DFT results

TASK on r²SCAN geometries run on Mo-doped rutile GeO2 (P42/mnm) with 6.25% of the Ge sites substituted (2.2×10²¹ cm⁻³), periodically repeated neutral dopants, lattice constants fixed at the undoped r2SCAN values, no SOC (remark: not checked against measurements) finished: calculated average energy of the second-lowest in-gap majority-spin Mo d state, referenced to the valence band maximum = 2.30 eV, calculated bottom of the second-lowest majority-spin Mo d level in the gap (above the valence band edge) = 2.23 eV, calculated top of the second-lowest majority-spin Mo d level in the gap (above the valence band edge) = 2.36 eV, occupancy of the second-lowest-lying majority-spin Mo d gap state = 100 %, share on Mo of the second-lowest majority-spin Mo d level in the gap = 70 %